reaction Ru(C6H6)(chd)(g) + 31/2 O2(g) → Ru(s) + 12 CO2(g) + 7 H2O(g), chd: 1,3-cyclohexadiene by ωB97M-V with measured sublimation enthalpies (remark: this method missed its lab check) → ΔH_298K for the reaction -68.07 eV
reaction Rh(acac)(CO)2(g) + 5 O2(g) → Rh(s) + 7 CO2(g) + 7/2 H2(g), acac: acetylacetonate by ωB97M(2) with measured sublimation enthalpies (remark: the same calculation in ωB97M-V missed its lab check) → ΔH_298K for the reaction -21.29 eV